Simulation summary

## monoclinic Mg3Y2Co2 (P2/m)
r2SCAN+rVV10 results
density of states within about 0.4 eV of the Fermi level: 0.760 states/eV per atom

## Mg3TaIr4 (P4/mmm)
DFT-PBEsol results
density of states within about 0.4 eV of the Fermi level: 0.254 states/eV per atom